Formula; System; Theory; Remark; Solute energy at the most stable free-surface site on either side of the fracture, relative to substitutional solution in bulk Ru (negative = segregates) [eV]
Zr at the symmetric [12̄10] tilt grain boundary with (202̄1) boundary plane in hcp Ru; one solute atom per 0.72 nm²; r2SCAN; "not checked against measurements; the host has moments that may be an artifact"; -1.69